Computed values

At the PBE level, Pb3La5 in No. 193 ((0001) in-plane biaxial strain of +2.4%) shows a D(E) averaged from about 0.4 eV below to about 0.4 eV above E_F of 1.197 states/eV per atom, a strain energy per atom of 11.54 meV/atom and a mean in-plane stress σ_∥ (positive = tensile) of 1.956 GPa. According to r2SCAN+D3(BJ), Ga2AsN3 in No. 146 has a D(E) averaged from about 0.4 eV below to about 0.4 eV above E_F of 0.137 states/eV per atom.